First-principles data

Task: estimate the MACE-MPA-0 (machine-learned potential) result for CuLa2LiO2Te2 [P-4m2, No. 115].
Answer: arithmetic mean of the Voigt and Reuss shear moduli 31.63 GPa, Young's modulus E in the Hill approximation 81.66 GPa, elastic modulus C11 126.4 GPa, elastic modulus C12 38.86 GPa, elastic modulus C13 44.23 GPa and elastic modulus C33 85.95 GPa

Q: What does PBEsol give for Sc4S3O5 [Cm, No. 8]?
A: The arithmetic mean of the Voigt and Reuss shear moduli is 23.93 GPa, the Young's modulus E in the Hill approximation is 60.22 GPa, the Γ-point frequency of the computational cell's topmost phonon branch is 714.6 cm^-1, the polycrystalline Poisson's ratio ν (Hill average) is 0.258, the polycrystalline longitudinal elastic wave velocity v_l is 4.865 km s⁻¹ and the S-wave velocity of the polycrystalline material is 2.777 km s⁻¹.

Task: estimate the Stillinger-Weber (force field) result for Zn8S3SeTe4 [P3m1, No. 156].
Answer: arithmetic mean of the Voigt and Reuss shear moduli 35.59 GPa, Young's modulus E in the Hill approximation 94.46 GPa, elastic modulus C11 163.1 GPa, elastic modulus C12 81.50 GPa, elastic modulus C13 55.93 GPa and elastic modulus C33 122.1 GPa

Q: What does PBEsol give for Zn2SbBr [P-4m2, No. 115]?
A: The arithmetic mean of the Voigt and Reuss shear moduli is 16.79 GPa, the Young's modulus E in the Hill approximation is 43.34 GPa, the elastic modulus C11 is 78.51 GPa, the elastic modulus C12 is 19.45 GPa and the elastic modulus C13 is 26.28 GPa.

Task: estimate the PET-OMat-S (machine-learned potential) result for WNb2HfP4 [Pmm2, No. 25].
Answer: arithmetic mean of the Voigt and Reuss shear moduli 97.95 GPa, Young's modulus E in the Hill approximation 248.7 GPa, polycrystalline Poisson's ratio ν (Hill average) 0.270, polycrystalline longitudinal elastic wave velocity v_l 6.002 km s⁻¹, S-wave velocity of the polycrystalline material 3.370 km s⁻¹ and Debye temperature Θ_D from the average sound velocity 441.5 K

Q: What does SevenNet-l3i5 (machine-learned potential) give for Hf2Mg3 [R-3m, No. 166]?
A: The arithmetic mean of the Voigt and Reuss shear moduli is 17.20 GPa, the Young's modulus E in the Hill approximation is 45.95 GPa, the elastic modulus C11 is 70.29 GPa, the elastic modulus C12 is 39.18 GPa, the elastic modulus C13 is 25.37 GPa and the elastic modulus C33 is 100.6 GPa.

Task: estimate the MACE-MPA-0 (machine-learned potential) result for TaNb4Mo [Cmmm].
Answer: arithmetic mean of the Voigt and Reuss shear moduli 30.94 GPa, Young's modulus E in the Hill approximation 88.15 GPa, Γ-point frequency of the computational cell's topmost phonon branch 241.5 cm^-1, ΔH_mix relative to Nb5Mo (Cmmm) and Ta5Mo (Cmmm) 2.387 meV per atom, polycrystalline Poisson's ratio ν (Hill average) 0.424 and polycrystalline longitudinal elastic wave velocity v_l 4.834 km s⁻¹

Q: What does PET-MAD-S 1.6 (machine-learned potential) give for In6PSb4As [C2, No. 5]?
A: The arithmetic mean of the Voigt and Reuss shear moduli is 22.22 GPa, the Young's modulus E in the Hill approximation is 57.71 GPa, the Γ-point frequency of the computational cell's topmost phonon branch is 288.5 cm^-1, the ΔH_mix relative to In6PAs5 (C222) and In6PSb5 (C222) is 5.814 meV per atom, the polycrystalline Poisson's ratio ν (Hill average) is 0.299 and the empirically predicted hardness H_V is 3.355 GPa.

Q: What does EAM (force field) give for TiPd5 [Cmmm]?
A: The arithmetic mean of the Voigt and Reuss shear moduli is 37.30 GPa, the Young's modulus E in the Hill approximation is 103.7 GPa, the polycrystalline Poisson's ratio ν (Hill average) is 0.390, the polycrystalline longitudinal elastic wave velocity v_l is 4.445 km s⁻¹, the S-wave velocity of the polycrystalline material is 1.891 km s⁻¹ and the Debye temperature Θ_D from the average sound velocity is 255.9 K.

Task: estimate the PET-OMAD-S (machine-learned potential) result for InZnCu [F-43m, No. 216].
Answer: arithmetic mean of the Voigt and Reuss shear moduli 18.83 GPa, Young's modulus E in the Hill approximation 52.36 GPa, elastic modulus C11 104.6 GPa, elastic modulus C12 66.69 GPa, elastic modulus C44 18.75 GPa and polycrystalline Poisson's ratio ν (Hill average) 0.390

Q: What does PET-OMat-S (machine-learned potential) give for SrKP [R-3m, No. 166]?
A: The arithmetic mean of the Voigt and Reuss shear moduli is 13.58 GPa, the Young's modulus E in the Hill approximation is 34.62 GPa, the elastic modulus C11 is 41.77 GPa, the elastic modulus C12 is 16.68 GPa, the elastic modulus C13 is 16.42 GPa and the elastic modulus C33 is 48.10 GPa.

Q: What does PBEsol give for PbHgMg2 [Fm-3m, No. 225]?
A: The arithmetic mean of the Voigt and Reuss shear moduli is 16.59 GPa, the Young's modulus E in the Hill approximation is 44.72 GPa, the elastic modulus C11 is 78.08 GPa, the elastic modulus C12 is 34.24 GPa, the elastic modulus C44 is 13.76 GPa and the polycrystalline Poisson's ratio ν (Hill average) is 0.347.

Q: What does PET-OMAD-S (machine-learned potential) give for SrAs2Se4 [P1, No. 1]?
A: The arithmetic mean of the Voigt and Reuss shear moduli is 8.09 GPa, the Young's modulus E in the Hill approximation is 21.53 GPa, the Γ-point frequency of the computational cell's topmost phonon branch is 267.9 cm^-1, the polycrystalline Poisson's ratio ν (Hill average) is 0.330, the polycrystalline longitudinal elastic wave velocity v_l is 2.612 km s⁻¹ and the S-wave velocity of the polycrystalline material is 1.316 km s⁻¹.

Q: What does PBEsol give for ordered Ta0.5Nb0.5As2 [Cm, No. 8]?
A: The arithmetic mean of the Voigt and Reuss shear moduli is 100.9 GPa, the Young's modulus E in the Hill approximation is 244.8 GPa, the polycrystalline Poisson's ratio ν (Hill average) is 0.213, the polycrystalline longitudinal elastic wave velocity v_l is 5.552 km s⁻¹, the S-wave velocity of the polycrystalline material is 3.352 km s⁻¹ and the Debye temperature Θ_D from the average sound velocity is 423.5 K.

Q: What does PET-OMAD-S (machine-learned potential) give for W3Ti3Si4 [Amm2, No. 38]?
A: The arithmetic mean of the Voigt and Reuss shear moduli is 114.3 GPa, the Young's modulus E in the Hill approximation is 287.7 GPa, the polycrystalline Poisson's ratio ν (Hill average) is 0.259, the polycrystalline longitudinal elastic wave velocity v_l is 6.116 km s⁻¹, the S-wave velocity of the polycrystalline material is 3.489 km s⁻¹ and the Debye temperature Θ_D from the average sound velocity is 475.8 K.

Q: What does MACE-MPA-0 (machine-learned potential) give for Ca3SrBaTe5 [Cm, No. 8]?
A: The arithmetic mean of the Voigt and Reuss shear moduli is 21.78 GPa, the Young's modulus E in the Hill approximation is 53.79 GPa, the Γ-point frequency of the computational cell's topmost phonon branch is 166.5 cm^-1, the ΔH_mix relative to BaCa4Te5 (C2/m) and BaSr4Te5 (C2/m) is 4.838 meV per atom, the polycrystalline Poisson's ratio ν (Hill average) is 0.235 and the polycrystalline longitudinal elastic wave velocity v_l is 3.729 km s⁻¹.

Task: estimate the SevenNet-0 (machine-learned potential) result for RhIrRuW [Pmmm, No. 47].
Answer: arithmetic mean of the Voigt and Reuss shear moduli 95.13 GPa, Young's modulus E in the Hill approximation 257.4 GPa, polycrystalline Poisson's ratio ν (Hill average) 0.353, polycrystalline longitudinal elastic wave velocity v_l 5.040 km s⁻¹, S-wave velocity of the polycrystalline material 2.402 km s⁻¹ and Debye temperature Θ_D from the average sound velocity 329.1 K

Task: estimate the MACE-MPA-0+D3(BJ) (machine-learned potential) result for Ga3Ir3Ti2HfMg3 [Imm2, No. 44].
Answer: arithmetic mean of the Voigt and Reuss shear moduli 59.68 GPa, Young's modulus E in the Hill approximation 161.8 GPa, Γ-point frequency of the computational cell's topmost phonon branch 380.8 cm^-1, ΔH_mix relative to MgTiIrGa (F-43m) and MgHfIrGa (F-43m) 0.151 meV per atom, polycrystalline Poisson's ratio ν (Hill average) 0.355 and polycrystalline longitudinal elastic wave velocity v_l 5.062 km s⁻¹

Q: What does PET-OMat-S (machine-learned potential) give for In4P2AsSb [I-4, No. 82]?
A: The arithmetic mean of the Voigt and Reuss shear moduli is 26.48 GPa, the Young's modulus E in the Hill approximation is 67.24 GPa, the elastic modulus C11 is 72.10 GPa, the elastic modulus C12 is 36.53 GPa, the elastic modulus C13 is 37.30 GPa and the elastic modulus C33 is 71.12 GPa.

Q: What does PBEsol give for LuHOSe [P21/m]?
A: The arithmetic mean of the Voigt and Reuss shear moduli is 28.81 GPa, the Young's modulus E in the Hill approximation is 76.10 GPa, the polycrystalline Poisson's ratio ν (Hill average) is 0.321, the polycrystalline longitudinal elastic wave velocity v_l is 3.871 km s⁻¹ and the S-wave velocity of the polycrystalline material is 1.988 km s⁻¹.

Task: estimate the PET-OMAD-S (machine-learned potential) result for Ag3CuNb8 [I4mm, No. 107].
Answer: arithmetic mean of the Voigt and Reuss shear moduli 37.20 GPa, Young's modulus E in the Hill approximation 103.2 GPa, Γ-point frequency of the computational cell's topmost phonon branch 217.0 cm^-1, ΔH_mix relative to Nb2Cu (P4/nmm) and Nb2Ag (P4/nmm) 11.98 meV per atom, polycrystalline Poisson's ratio ν (Hill average) 0.387 and polycrystalline longitudinal elastic wave velocity v_l 4.672 km s⁻¹

Q: What does PET-OMAD-S (machine-learned potential) give for CuAuIrTi [Pmmm, No. 47]?
A: The arithmetic mean of the Voigt and Reuss shear moduli is 80.37 GPa, the Young's modulus E in the Hill approximation is 213.2 GPa, the polycrystalline Poisson's ratio ν (Hill average) is 0.327, the polycrystalline longitudinal elastic wave velocity v_l is 4.621 km s⁻¹, the S-wave velocity of the polycrystalline material is 2.345 km s⁻¹ and the Debye temperature Θ_D from the average sound velocity is 323.0 K.

Task: estimate the EAM (force field) result for Ni2AuCu [P4/mmm].
Answer: arithmetic mean of the Voigt and Reuss shear moduli 40.67 GPa, Young's modulus E in the Hill approximation 110.1 GPa, elastic modulus C11 150.2 GPa, elastic modulus C12 108.1 GPa, elastic modulus C13 112.5 GPa and elastic modulus C33 158.4 GPa

Task: estimate the PET-OMAD-S+D3(BJ) (machine-learned potential) result for Sr2ZnSbBi [Pmmn, No. 59].
Answer: arithmetic mean of the Voigt and Reuss shear moduli 19.12 GPa, Young's modulus E in the Hill approximation 49.33 GPa, polycrystalline Poisson's ratio ν (Hill average) 0.290, polycrystalline longitudinal elastic wave velocity v_l 3.196 km s⁻¹, S-wave velocity of the polycrystalline material 1.739 km s⁻¹ and Debye temperature Θ_D from the average sound velocity 185.8 K

Task: estimate the PBEsol result for PdCa2Se [R-3m, No. 166].
Answer: arithmetic mean of the Voigt and Reuss shear moduli 24.71 GPa, Young's modulus E in the Hill approximation 63.50 GPa, elastic modulus C11 78.95 GPa, elastic modulus C12 28.16 GPa and elastic modulus C13 37.30 GPa

Q: What does PET-OMat-S (machine-learned potential) give for Ta2Na2SeS3 [P3m1, No. 156]?
A: The arithmetic mean of the Voigt and Reuss shear moduli is 44.33 GPa, the Young's modulus E in the Hill approximation is 111.5 GPa, the elastic modulus C11 is 153.6 GPa, the elastic modulus C12 is 60.79 GPa, the elastic modulus C13 is 37.00 GPa and the elastic modulus C33 is 124.3 GPa.

Task: estimate the PET-MAD-S 1.6 (machine-learned potential) result for WCu2In [P4/mmm].
Answer: arithmetic mean of the Voigt and Reuss shear moduli 43.89 GPa, Young's modulus E in the Hill approximation 118.4 GPa, elastic modulus C11 255.3 GPa, elastic modulus C12 93.24 GPa, elastic modulus C13 103.3 GPa and elastic modulus C33 132.1 GPa

Q: What does LDA give for K2CsAsO4 [I-42m, No. 121]?
A: The arithmetic mean of the Voigt and Reuss shear moduli is 10.99 GPa, the Young's modulus E in the Hill approximation is 30.37 GPa, the elastic modulus C11 is 85.86 GPa, the elastic modulus C12 is 26.87 GPa and the elastic modulus C13 is 31.95 GPa.

Q: What does PET-OMat-S (machine-learned potential) give for Ge4SSe2Te [Cmmm, No. 65]?
A: The arithmetic mean of the Voigt and Reuss shear moduli is 33.34 GPa, the Young's modulus E in the Hill approximation is 82.91 GPa, the polycrystalline Poisson's ratio ν (Hill average) is 0.243, the polycrystalline longitudinal elastic wave velocity v_l is 4.243 km s⁻¹, the S-wave velocity of the polycrystalline material is 2.472 km s⁻¹ and the Debye temperature Θ_D from the average sound velocity is 286.5 K.

Q: What does WC give for SrGeSSe [P4/mmm, No. 123]?
A: The arithmetic mean of the Voigt and Reuss shear moduli is 31.16 GPa, the Young's modulus E in the Hill approximation is 79.14 GPa, the elastic modulus C11 is 97.09 GPa, the elastic modulus C12 is 49.84 GPa and the elastic modulus C13 is 17.54 GPa.

Q: What does PET-MAD-S 1.6 (machine-learned potential) give for Sn2WZrS8 [C2/m, No. 12]?
A: The arithmetic mean of the Voigt and Reuss shear moduli is 24.81 GPa, the Young's modulus E in the Hill approximation is 61.14 GPa, the polycrystalline Poisson's ratio ν (Hill average) is 0.232, the polycrystalline longitudinal elastic wave velocity v_l is 3.962 km s⁻¹, the S-wave velocity of the polycrystalline material is 2.340 km s⁻¹ and the Debye temperature Θ_D from the average sound velocity is 269.5 K.

Task: estimate the GAM result for SrLiAs [P4/nmm, No. 129].
Answer: arithmetic mean of the Voigt and Reuss shear moduli 25.11 GPa, Young's modulus E in the Hill approximation 60.16 GPa, elastic modulus C11 74.30 GPa, elastic modulus C12 11.69 GPa and elastic modulus C13 20.98 GPa